Computed values

Compound & Space group & Case & Theory & Remark & Result \\
\hline
Si$_4$O$_5$N$_2$ on (001)-oriented Si & - & Si dangling bond (backed by three Si, a model of the Pb1 centre) with added H near the interface, depth in Si = 1.1 Å, relative to interface 2 & r2SCAN & one site in one model; a lower structure may be missing; the same calculation in HSE06 missed its lab check & binding energy (positive if bound) relative to interstitial H 5.5 Å into the Si (Fermi level at the VBM of Si) 1.92 eV; binding energy (positive if bound) relative to interstitial H 5.5 Å into the Si (Fermi level at mid-gap of Si) 2.30 eV; binding energy (positive if bound) relative to interstitial H 5.5 Å into the Si (Fermi level at the CBM of Si) 2.37 eV \\
amorphous Si$_3$N$_4$ with NH$_2$ and NH surface densities of 4.3 and 4.3 nm⁻², respectively & - & surface N atom (bonded to 2 H and Si, and to Al of the adsorbate; 0.9 Å below the adsorbate-free surface's top heavy atom) beside intact adsorbed AlMe2(OiPr), at a coverage of 0.86/nm² & PBEsol ΔSCF on r2SCAN+rVV10 geometries & its lab check passed, but had no case like this; one small patch, and a learned potential made the glass; the surface is metastable, as it has a lower form & core-level N 1s binding energy (from the vacuum level of the adsorbate-free surface, calibrated to one measured line) 403.35 eV; core-level N 1s binding-energy shift (relative to the substrate's own line) 2.19 eV \\
wurtzite GaN with Be on 12.5% of the cation sites and Ti on 12.5% of the cation sites & - & stress-free, one quasi-random Ga36Be6Ti6N48 cell & r2SCAN+rVV10 & not checked against measurements & lattice constant a 3.154 Å; lattice constant c 5.087 Å \\
polar orthorhombic Hf$_{0.5}$Zr$_{0.5}$O$_2$ whose cation sites are 6.25% Gd and 6.25% Sc, with 3.12% of the O sites vacant to compensate & - & fully relaxed, one Hf$_{14}$Zr$_{14}$Gd$_2$Sc$_2$O$_{62}$ SQS, lowest unconstrained polarization switching pathway found for 32 f.u. & PBEsol & not checked against measurements; the polar phase is strongly distorted & switching barrier 34.4 meV per formula unit \\
diamond cubic Si & Fd-3m & N interstitial, μ$_{tot}$(q = 0) = 1 μB, μ$_{tot}$(q = -1) = 0 μB, q = -1 in a metastable atomic configuration & r2SCAN & one charge would lose its carrier to a band & mass-weighted displacement ΔQ between the charge states (0/-1) 2.04 amu^½ Å; largest displacement of an atom between the charge states (0/-1) 0.26 Å \\
surface reaction Al(CH$_3$)$_2$Cl* + TiF$_4$* → Al(CH$_3$)$_2$ClF* + TiF$_3$* on the Al-terminated γ-TiAl(110) surface & - & - & RPBE//rev-vdW-DF2 & a much lower path may exist & activation barrier from the separately adsorbed reactants 1.51 eV \\
initially clean Ru(0001) with 1.3 H atoms added per nm² & - & recoil ejection of H from the surface, momentum imparted along the outward normal to the topmost atom, H, held to the surface by 3 H-Ru bonds, 0.76 nm² surface cell at 0 K & r2SCAN molecular dynamics & this method missed its lab check on differences between elements' cohesive energies; from the kinematics of one elastic head-on hit from behind, so not a sputtering threshold & minimum He ion energy to give the threshold recoil 4.65 eV; minimum Ne ion energy to give the threshold recoil 16.5 eV; minimum Ar ion energy to give the threshold recoil 31.1 eV; minimum Kr ion energy to give the threshold recoil 63.6 eV; minimum Xe ion energy to give the threshold recoil 98.8 eV; minimum electron energy to give the threshold recoil 1.37 keV \\
Al$_7$BN$_8$ & Cm & substitutional Hf on the Al site, chemically ordered alloy, 4b position with a first shell of 4 N at a mean radius of 1.90 Å, growth most favourable to this defect, μ − μ$_{element}$ = -1.79 eV for Hf and -1.22 eV for Al & r2SCAN with HSE06 band edges & the host itself is unstable; the chemical potentials are unsure; not checked against measurements & formation energy with Fermi level at valence band top (charge -2) 11.90 eV; formation energy with Fermi level at valence band top (charge -3) 16.95 eV \\
4H-SiC & - & Co interstitial, 4H polytype, charge +1, spin 1, about C3v symmetry, nucleus: Co with 6 C at 2.12 to 2.29 Å and 6 Si at 2.12 to 2.53 Å, part of the defect and with the most spin & HSE06 & transition-metal guests' couplings missed their lab check; the orbital term is left out, and may be large & isotropic ⁵⁹Co hyperfine coupling a -147 MHz; axial ⁵⁹Co hyperfine coupling b (A∥ = a + 2b) -3.12 MHz \\
amorphous 2:2:1 indium-gallium-zinc oxide & - & O atom (bonded to 1 In, 2 Ga and 1 Zn; 2.56 Å from the defect) at interstitial H (charge +1; as a hydroxyl; nearest metals Ga at 2.3 Å, Ga at 2.3 Å, Zn at 2.4 Å, Zn at 2.5 Å and In at 2.6 Å) & HSE06 on r2SCAN geometries & such values missed their lab check; a learned potential made the glass; includes a lasting rearrangement of the glass; the sign means little, as η is near 1 & quadrupole coupling C_Q of ¹⁷O -4.03 MHz \\
N(CH$_3$)$_2$-covered Si/Ti-terminated Ti$_5$Si$_3$(0001) & - & A = 1.44 nm² & rev-vdW-DF2 & the program warned about an electronic state & work function (2.8 per nm²) 2.90 eV; mean Bader charge per adsorbate (2.8 per nm²) -0.72 e; work function (3.5 per nm²) 2.83 eV; mean Bader charge per adsorbate (3.5 per nm²) -0.73 e; work function (5.6 per nm²) 3.34 eV \\
Al$_3$Ni & Pnma & off-center substitutional Cl at the Ni site & PBEsol + defect scattering theory & not checked against measurements & residual resistivity in the dilute limit (averaged over directions) 43.4 μΩ cm per at.% \\
the gas-phase dissociative electron attachment e⁻ + AsOI2 → AsI2 + O⁻ & - & - & B2GP-PLYP-D3(BJ)//ωB97X-D3(BJ) & not checked against measurements & thermochemical threshold energy at 0 K 1.98 eV \\
a free-standing (011) film of 8 cation layers cut from monoclinic (P21/c) Hf0.5Zr0.5O2 & - & Hf and Zr in alternate planes, 2×1 cell, bare & r2SCAN+rVV10 & not checked against measurements & mean bond length in cation layer 1 (counted from the surface, mean of both faces) 2.070 Å; mean bond length in cation layer 2 (counted from the surface, mean of both faces) 2.128 Å; mean bond length in cation layer 3 (counted from the surface, mean of both faces) 2.131 Å; mean bond length in cation layer 4 (counted from the surface, mean of both faces) 2.136 Å \\
amorphous Ga-Zn oxide (Ga:Zn = 1:1) & - & O vacancy (charge +1; the missing O was bonded to 1 Ga and 3 Zn; nearest metals Zn at 1.9 Å, Zn at 1.9 Å, Ga at 2.0 Å, Zn at 2.1 Å and Zn at 3.7 Å) & LAK on r2SCAN geometries & not checked against measurements; a learned potential made the glass; this form is never the stable one in HSE06 & standard deviation of the whole ESR pattern from In, Ga and H hyperfine splittings 6.6 mT; standard deviation of the whole ESR pattern from In, Ga and H hyperfine splittings (without the nucleus that adds most) 3.7 mT; participation ratio of the spin (as a share of a cell of about 160 atoms) 0.087 \\
Pca2₁ HfO$_2$ with Si on 6.25% and Ce on 6.25% of the cation sites & - & zero stress, one Hf$_{28}$Si$_2$Ce$_2$O$_{64}$ special quasirandom structure (SQS) & PBEsol & not checked against measurements & calculated band gap (counting any defect levels) 2.2 eV \\